DFT results

## SnPbSeTe (space group P2$_1$/m), biaxially strained by +2.4% in the (100) plane
DFT (LDA) results
volume: 29.6 A^3/atom

## ordered Sc$_{0.5}$In$_{0.5}$N (space group P3m1)
DFT (PBE) results
computed band gap: 1.38 eV

## InBNAs (space group P3m1), pressurized to 1 GPa
DFT (LDA) results
volume: 13.8 A^3/atom

## SrCaTi$_2$O$_6$ (space group Cmcm)
DFT (PBE) results
remark: doubtful
electron band mass: 0.69 m_0

## WS3 (space group Pm-3m)
PET-MAD-S 1.6 (machine-learned potential) results
polycrystalline longitudinal sound velocity: 5.971 km/s
v$_t$ (polycrystal): 2.660 km/s
Debye temperature Θ$_D$ from the average sound velocity: 304.2 K

## SrCaRu$_2$O$_6$ (space group I$\bar{4}$2m), uniaxially strained by -3% along [100]
DFT (PBE) results
electronic DOS in a window of about ±0.2 eV centered on the Fermi energy: 0.443 states/eV per atom
spin polarisation near the Fermi level: -44.80 %
largest local magnetic moment (spin contribution): 1.331 Bohr magnetons
E(ε) − E(0): 5.887 meV atom⁻¹
axial stress under uniaxial loading (tensile positive): -5.084 GPa

## ZnIn$_2$S$_2$Se$_2$ (space group Cmm2)
DFT (PBEsol) results
remark: doubtful: it includes the strain energy of another functional's geometry
E$_f$: -0.60 eV/atom

## TiRu$_2$Al (space group P4/mmm)
PBE+SOC results
electronic DOS in a window of about ±0.2 eV centered on the Fermi energy: 0.616 states/eV per atom
mean Fermi speed: 3.803 10⁵ m/s